According to optB88-vdW//r2SCAN+rVV10, pentakis(dimethylamido)tantalum adsorbed on a full inhibitor layer of acetic acid (bound by AcOH → C2H3O2* + ½ H2; 7.6 per nm²), less one molecule per cell, on bare Ru(0001) (1.57 nm² cell) (remark: not checked against measurements) has an adsorption energy of the intact molecule, negative when bound of -0.81 eV. At the HSE06 + Boltzmann transport with a constant mean free path level, GeILa (P-3m1, no. 164) (r²SCAN geometry) (remark: not checked against measurements; without dispersion, so weakly bound layers or chains may lie too far apart) shows a transverse ordinary magnetoresistance Δρ/ρ0 (three-axis mean, B × mean free path = 100 T·nm) of 1.8 %, a transverse ordinary magnetoresistance Δρ/ρ0 (three-axis mean, B × mean free path = 1000 T·nm) of 79 %, a longitudinal orbital MR ratio [ρ(B) − ρ(0)]/ρ(0) at Bℓ = 100 T nm, three-axis mean of 1.2 % and a longitudinal orbital MR ratio [ρ(B) − ρ(0)]/ρ(0) at Bℓ = 1000 T nm, three-axis mean of 8.9 %. According to HISS, interstitial hydrogen near the interfaces of a Hf0.5Zr0.5O2/SiO2 bilayer dielectric on Si(001) (1.4 Å into the amorphous Hf0.5Zr0.5O2 from interface 3, the second interface of SiO2 with Hf0.5Zr0.5O2, bonded to 1 O at charge +1, bonded to 2 Hf + 1 Zr at charge -1) (remark: one site in one model; includes a wider rearrangement of the stack; its depth differs with its charge; the same calculation in HSE06 missed its lab check) has a defect level (+1/-1) above EV of silicon of 0.76 eV. According to PBEsol + Kubo-Greenwood, atomic site-swapping disorder in Al3Ni5 (Cmmm, no. 65) (long-range order parameter S = 0.76, with 1 fully ordered and 0 fully disordered, static lattice, directionally averaged) (remark: not checked against measurements; a cell changed shape, which a film might not allow) has a ρ0 of 79.3 μΩ·cm. According to DFT (r2SCAN), IrAl (CsCl prototype), Σ5 (310)[001] symmetric tilt GB, P on Ir site (solute at the Ir site with the most free volume, 1 atom per 0.85 nm²) (remark: not checked against measurements; the solute relaxes over 1 Å off that site) has a ΔE_seg from a substitutional site in bulk IrAl (negative = attractive) of -2.31 eV. At the ωB97M-V//ωB97X-D3(BJ) level, gaseous Pt(C2H4)(CO)3 (name: tricarbonyl(ethylene)platinum) (remark: not checked against measurements) shows an IP_vert of 8.50 eV, an IP_ad of 7.71 eV, an adiabatic electron affinity EA_ad (anion fragments into a weakly bound complex) of 0.91 eV and a VDE of the anion (dissociated into weakly bound fragments) of 1.35 eV. At the r2SCAN on HSE06 geometries level, Se at the O position (Se_O) in zincite (zinc oxide) (charge +1, spin 1/2, about C1 symmetry, nucleus: Zn with 3 O at 1.93 to 1.95 Å and 1 Se at 2.39 Å, 2.39 Å from the atom with the most spin) shows a ⁶⁷Zn quadrupolar coupling constant CQ of 27.8 MHz and a Voronoi atomic spin population ρ of 0.026 electrons. At the ωB97M-V//PBE0-D3(BJ) level, the gas-phase reaction MoOBr3 + NH3 → MoOBr2(NH2) + HBr (remark: not checked against measurements; the barrier from the reactants' complex may be much higher) shows a one-step enthalpic barrier at 298 K, measured from the isolated reactants of 47.1 kJ/mol, a ΔG^‡ at 298 K, 1 bar for one step, referenced to isolated reactants of 93 kJ/mol, a ΔG^‡ at 500 K, 1 bar for one step, referenced to isolated reactants of 124 kJ/mol and a ΔG^‡ at 700 K, 1 bar for one step, referenced to isolated reactants of 154 kJ/mol.